isolated neutral Ag–Re atom pair, lowest electronic state found, relative to the separate atoms
functional: scalar-relativistic Hartree-Fock
remark: not checked against measurements
interaction energy (0.4 Å apart): 7898.2 eV
interaction energy (0.45 Å apart): 5454.4 eV
interaction energy (0.5 Å apart): 3866.5 eV
interaction energy (0.6 Å apart): 2097.5 eV
interaction energy (0.7 Å apart): 1203.9 eV
interaction energy (0.8 Å apart): 703.8 eV

the gas-phase addition MoOCl4 + NH3 → Mo(NH2)(OH)Cl4
functional: ωB97M-V//ωB97X-D3(BJ)
remark: not checked against measurements
activation enthalpy at 298 K (from separated reactants, singlet path): 154.1 kJ/mol

a-In–Ga–Zn–O with cation ratio In:Ga:Zn = 3:1:2, O atom (bonded to 3 In and 1 Zn; 3.53 Å from the defect) at an O vacancy (charge +2; the missing O was bonded to 2 In, 1 Ga and 1 Zn; nearest metals In at 2.1 Å, In at 2.3 Å, Ga at 2.4 Å, Zn at 2.9 Å and Ga at 3.3 Å)
functional: LAK on r2SCAN geometries
remark: such values missed their lab check; a learned potential made the glass; includes a lasting rearrangement of the glass
quadrupole coupling C_Q of ¹⁷O: 2.37 MHz

In2O3 in the amorphous state, O atom (of those within 4 Å) whose 1s level changes most at an O vacancy (charge +2)
functional: LAK on r2SCAN geometries
remark: such values missed their lab check; a learned potential made the glass; some sites aren't minima in HSE06; some sites include a lasting rearrangement of the glass
size of the quadrupole coupling C_Q of ¹⁷O (mean over 16 sites): 3.13 MHz
size of the quadrupole coupling C_Q of ¹⁷O (lowest of 16 sites): 1.39 MHz
size of the quadrupole coupling C_Q of ¹⁷O (highest of 16 sites): 5.74 MHz
scatter (1σ) of the size of the quadrupole coupling C_Q of ¹⁷O (over 16 sites): 1.37 MHz
size of the quadrupole coupling C_Q of ¹⁷O (mean over the 9 sites where it's bonded to 3 In): 3.96 MHz
size of the quadrupole coupling C_Q of ¹⁷O (mean over the 7 sites where it's bonded to 4 In): 2.07 MHz

diamond cubic elemental silicon (Fd-3m), As interstitial, charge 0, spin 1/2, about Cs symmetry, nucleus: Si with 4 Si at 2.32 to 2.36 Å, 4.72 Å from the atom with the most spin, mean of 2 alike
functional: r2SCAN on HSE06 geometries
net spin on the atom (in its Voronoi cell): 0.039 electrons

bare (101) surface of anatase TiO2, Hf atom (in Cl2Hf; bonded to 2 Cl, and to 4 O of the surface) of the adsorbed product of the step HfCl3* → HfCl2* + Cl* (earlier: HfCl4 dissociates at its bond to Cl), coverage 0.86 per nm²
functional: HSE06 ΔSCF on r2SCAN+rVV10 geometries
remark: not checked against measurements; the product may have lower forms; less sure for a transition metal in a compound
core-level Hf 4f7/2 binding-energy shift (relative to Hf bonded to 4 Cl in gaseous HfCl4): -1.98 eV

reaction Ru(C6H6)(chd)* → Ru(cyclo[CCHCHCHCHCH])(chd)* + H* on Ru(0001) precovered with 1.3 C6H6 per nm², 1.59 nm² cell, chd: 1,3-cyclohexadiene
functional: harmonic transition-state theory on RPBE//rev-vdW-DF2
remark: the barrier may be too high, as the path starts above the reactants' lowest state; any barrier to entering the layer is left out
log10 of the reaction probability per collision from the gas (300 °C, if the layer doesn't block it): -15.0

β-Si3N4(0001) with 6.0 NH2 and 6.0 NH per nm², etch step (*N)2(*NH)Si(NH2) + H2O(g) → (*N)(*NH)Si(NH2)(OH) + *NH (H2O breaking the Si-N back bond (to *N)), 1.50 nm² cell
functional: transition-state theory on ωB97M-V//r2SCAN+rVV10
remark: r2SCAN+rVV10 missed its lab check on barriers; the saddle may be that of another motion
log10 of the rate of crossing the barrier in s⁻¹ (from the gas at 1 Torr, per free site, 25 °C): -32.5
log10 of the rate of crossing the barrier in s⁻¹ (from the gas at 1 Torr, per free site, 250 °C): -18.1
log10 of the rate of crossing the barrier in s⁻¹ (from the gas at 1 Torr, per free site, 600 °C): -10.3
log10 of the rate constant of crossing the barrier in s⁻¹ (from the adsorbed state, 25 °C): -28.5
log10 of the rate constant of crossing the barrier in s⁻¹ (from the adsorbed state, 250 °C): -11.5
log10 of the rate constant of crossing the barrier in s⁻¹ (from the adsorbed state, 600 °C): -2.4

the gas-phase dissociative ionization e⁻ + AlH2Me → AlHMe + H⁺ + 2 e⁻
functional: ωB97M-V//ωB97X-D3(BJ)
remark: not checked against measurements
thermochemical threshold energy at 0 K: 17.12 eV

4H-SiC (P63mc), F on C's site next to Si on C's site, 4H polytype, charge +3, C1 symmetry
functional: PBEsol at r2SCAN's lattice
remark: the structure may be metastable in r2SCAN
bond length F-Si (the shortest at the defect): 1.825 Å

ZrCl2⁻ formation by electron attachment to gas-phase ZrHCl2 with loss of a neutral hydrogen atom
functional: B2GP-PLYP-D3(BJ)//ωB97X-D3(BJ)
remark: not checked against measurements
thermochemical threshold energy at 0 K: 1.55 eV

cubic Nb (columbium) (Im-3m), freestanding [111]-oriented nanowire, 1.97 nm in diameter,, 48 atoms per repeat
functional: RPBE on rescaled r2SCAN geometries
density of states at the Fermi level: 1.31 states/(eV atom)